formula & symmetry & case & functional & remark & result \\
\hline
monoclinic ordered Sc0.125Al0.875N & Cm, monoclinic & As interstitial (As_i), chemically ordered alloy & r²SCAN & the guest may have taken a host atom's site & Q_Bader(As), q = -3 -2.28 e \\
gamma-InSe & R3m & As on Se's site, on the 3a site with 3 In neighbours at a mean 2.65 Å & r2SCAN+rVV10 & - & Q_Bader(As), q = 0 -0.61 e; Q_Bader(As), q = -1 -0.64 e \\
zircon-type HfSiO4 & - & As replacing O (As_O) & r²SCAN & - & Q_Bader(As), q = +5 1.78 e; Q_Bader(As), q = +3 0.56 e; Q_Bader(As), q = +2 -0.03 e; Q_Bader(As), q = +1 -0.50 e; Q_Bader(As), q = 0 -1.04 e; Q_Bader(As), q = -1 -1.53 e \\
sphalerite (ZnS) & - & As replacing S (As_S) & r²SCAN & this charge state isn't settled & Q_Bader(As), q = +1 -0.45 e \\
wurtzite ZnO & P6_3mc, hexagonal & As interstitial (As_i) & r²SCAN & - & Q_Bader(As), q = +3 1.71 e; Q_Bader(As), q = +1 0.71 e; Q_Bader(As), q = 0 0.20 e \\
rhombohedral YOF & R-3m & interstitial As & r²SCAN & - & Q_Bader(As), q = +1 0.59 e; Q_Bader(As), q = -1 -0.55 e \\
zinc-blende ZnSe & F-43m & As on Se's site & r²SCAN & - & Q_Bader(As), q = -1 -0.83 e \\
Si2CN4 & Aea2 & As on Si's site & r²SCAN & - & Q_Bader(As), q = +1 2.52 e; Q_Bader(As), q = -1 1.58 e \\
2H-AlN & - & As replacing N (As_N) & r²SCAN & - & Q_Bader(As), q = +6 1.31 e; Q_Bader(As), q = +2 -1.30 e; Q_Bader(As), q = +1 -1.79 e; Q_Bader(As), q = 0 -2.32 e \\
anatase (TiO2) & - & As interstitial (As_i) & r²SCAN & this charge state isn't settled & Q_Bader(As), q = +1 0.94 e \\
cubic SrTiO3 & Pm-3m, cubic & As replacing Ti (As_Ti) & r²SCAN & - & Q_Bader(As), q = +1 2.89 e \\
clean InP(001)-2×4 with mixed dimers & - & neutral As atom on P's site, 2.77 nm² cell & r2SCAN+rVV10 & - & Bader charge of the As atom (in the top atomic layer) -0.68 e; Bader charge of the As atom (in the third atomic layer) -0.87 e; Bader charge of the As atom (in the fifth atomic layer) -0.85 e; Bader charge of the As atom (in the seventh atomic layer) -0.86 e \\
3C-SiC & F-43m, cubic & As replacing C (As_C) & r²SCAN & - & Q_Bader(As), q = +1 -2.04 e \\
cubic Sc2O3 & Ia-3 & interstitial As & r²SCAN & the guest may have taken a host atom's site & Q_Bader(As), q = -3 -1.49 e \\
1T-HfS2 & - & As replacing Hf (As_Hf) & r2SCAN+rVV10 & - & Q_Bader(As), q = -1 0.99 e \\
2H-MoSe2 & - & As replacing Se (As_Se) & r2SCAN+rVV10 & - & Q_Bader(As), q = -1 -0.41 e \\